First-principles data

When substitutional Si on the Ga site neighboring substitutional Te on the P site in zinc blende gallium phosphide in F-43m, No. 216 (charge +1, spin 1/2, about C3v symmetry, nucleus: P with 1 Si at 2.24 Å and 3 Ga at 2.37 to 2.39 Å, 2.24 Å from the atom with the most spin, mean of 3 alike) is calculated with hybrid DFT (HSE06) (remark: this charge is never the stable one; the isotropic part lacks core polarization), the isotropic component of the phosphorus-31 hyperfine tensor is 198 MHz and the b(³¹P) (A∥ = a + 2b) is 5.56 MHz.